Computed values

[r²SCAN] ruthenium interstitial in hydrogenated silicon nitride glass (SiN:H), 20 at.% hydrogen, charge state +2, averaged over the lowest-energy site in each cell (remark: the glass is a bond-switching model): q_Bader(Ru) = 0.65 e, N↑ − N↓ = 0 μB
[r2SCAN on r2SCAN+rVV10 geometries] Ru(0001), with a quarter layer of O in hcp hollows (2×2), surface Ru atom (bonded to O and 9 Ru, and to Pt of the adsorbate; 1.1 Å below the adsorbate-free surface's top heavy atom; one of 2 alike) beside the adsorbed product of the step Pt(MeCp)Me3 → Pt(MeCp)Me2* + Me*, coverage 0.99 per nm² (remark: the product may have lower forms): ground-state Bader charge of Ru = 0.27 e, Bader charge of Ru with the core hole (hole charge included) = -0.06 e
[r²SCAN] ruthenium interstitial in amorphous Zr41Si11N48, largest interstitial voids as initial sites, relaxed, arithmetic mean over sites (remark: a learned potential made the glass): q_Bader(Ru) at the energy minimum = -0.77 e, volume of the Bader basin of Ru at its resting site = 21.2 Å^3, Ru magnetic moment at the energy minimum = 0.0 μB, nearest-neighbor distance of Ru in the relaxed structure = 2.13 Å
[r2SCAN+rVV10] one Ru atom on defect-free freestanding single-layer 1H-MoTe2, where the atom settles on the sheet: q_Bader(Ru) = -0.09 e, Hirshfeld magnetic moment of Ru = 1.34 μB, N↑ − N↓ = 2 μB, shortest Ru-Te distance = 2.50 Å, shortest Ru-Mo distance = 2.84 Å